Zr₃Co₄Ge₂Si₂ [Immm] was studied in r²SCAN, where its largest atomic magnetic moment equals 1.07 Bohr magnetons, its saturation magnetisation μ_0M_s equals 0.00 T, its magnitude of the spin polarisation P at the Fermi energy equals 0.00 % and its FM stabilisation energy against the most favourable competing order equals -21 meV per magnetic atom.
Ti₆AuIn [Pm-3] was studied in r²SCAN, where its formation energy per atom equals -0.3 eV per atom.
K₂Zn₃SiAs₄ [Ibam] was studied in r²SCAN, where its formation energy per atom equals -0.5 eV per atom.
Within r2SCAN+rVV10, K₃NaSn₃Se₈ [P4/nbm] is found to have a magnetization M of 0.0 μ_B/atom.
Within r2SCAN+U, BaMnV₂O₈ [C2/c] is found to have a bulk modulus B of 61 GPa.
Within HSE06, Bi₃In₅S₁₂ [P-1] is found to have a theoretical direct band gap of 2.18 eV, a theoretical band gap including spin-orbit coupling of 1.97 eV, a density ρ of 5.63 g/cc and a decomposition energy (negative if stable) of 16 meV per atom.
Within r2SCAN+DMFT at 600 K with a fixed double counting, Sc₂NiPt [Fm-3m] (double counting: fixed, kelvin: 600) is found to have a magnetic-ion share of the DMFT DOS at the gap edge where that share is smaller (0 if gapless or if a wide band sets the gap) of 0.00 %.
Sr₂LaO₃ [Immm] was studied in r²SCAN, where its density ρ equals 5.88 g/cc, its decomposition energy (negative if stable) equals 78 meV per atom, its cohesive energy of the solid equals 5.62 eV per atom and its DOS(EF) equals 0.26 per eV per atom.
HoPtGe [Pnma] was studied in r²SCAN, where its Fermi-surface variation of the superconducting energy gap Δ calculated with r2SCAN equals 55 %, its clean-limit coherence length (r2SCAN) equals 541 nm, its London magnetic penetration depth of the defect-free crystal from r2SCAN equals 58 nm, its r2SCAN-calculated λ × mean-squared phonon energy equals 84 meV², its r2SCAN logarithmically averaged phonon energy ħω_log equals 11.0 meV and its pair-breaking current density in the absence of defects equals 5.5 MA/cm².
Within r²SCAN, yttrium ruthenate pyrochlore is found to have a mean atomic volume of 12 Å^3/atom.
Sr2CuTeO6 [I4/m] was studied in r2SCAN+U (remark: without scattering by spins), where its a-axis lattice thermal conductivity κ_lat at 300 K (r2SCAN+U, phonon BTE) equals 3.08 W m⁻¹ K⁻¹, its lattice thermal conductivity along the b axis at 300 K (BTE, r2SCAN+U) equals 3.08 W m⁻¹ K⁻¹, its phonon thermal conductivity in the c direction at 300 K from the BTE with r2SCAN+U force constants equals 2.40 W m⁻¹ K⁻¹, its r2SCAN+U Boltzmann-transport lattice thermal conductivity κl along the highest-κ direction at 300 K equals 3.08 W m⁻¹ K⁻¹ and its directionally averaged isotopically pure lattice thermal conductivity κ_lat at 300 K from the Boltzmann transport equation with r²SCAN+U equals 2.86 W m⁻¹ K⁻¹.
SrPd4As2 [Cmmm] was studied in r²SCAN, where its r2SCAN logarithmically averaged phonon energy ħω_log equals 7.4 meV, its London magnetic penetration depth of the defect-free crystal from r2SCAN equals 62 nm, its clean-limit coherence length (r2SCAN) equals 168 nm, its Fermi-surface variation of the superconducting energy gap Δ calculated with r2SCAN equals 72 % and its r2SCAN-calculated λ × mean-squared phonon energy equals 90 meV².
Ca₂Pb₃O₈ [C2/m] was studied in r²SCAN, where its bulk modulus B equals 101 GPa.
Pd₄GaSn [Pmn2₁] was studied in r²SCAN, where its density ρ equals 10.79 g/cc, its decomposition energy (negative if stable) equals -1 meV per atom, its cohesive energy of the solid equals 4.34 eV per atom and its DOS(EF) equals 0.22 per eV per atom.
Within AMSET without the carriers' screening of phonons (r2SCAN's bands fitted to HSE06's, with spin-orbit coupling), ordered In₀.₁₂₅Al₀.₈₇₅As [F-43m] is found to have an electron mobility at 600 K (AMSET) of 101 cm²/(V s), a maximum n-type power factor at 600 K (AMSET) of 29.2 μW/(cm K²), a Seebeck coefficient calculated with AMSET at 600 K and an electron concentration of 10¹⁹ cm⁻³ of -362 μV/K, a peak dimensionless figure of merit for electron carriers at 600 K with an assumed phonon thermal conductivity κph of 0.97, an electron mobility μe at 600 K along the second-highest-mobility axis (AMSET) of 101 cm²/(V s) and a polar optical phonon scattering rate of electrons in the pure crystal at 600 K of 46.1 per ps.
Ca₂Ni₃O₈ [C2/m] (element: O, site: O2) was studied in the Bethe-Salpeter equation for an X-ray absorption spectrum (on r2SCAN's bands) (remark: at one of O's 3 sites), where its O K-edge XANES first-peak cross section (BSE) equals 3.86 Mb.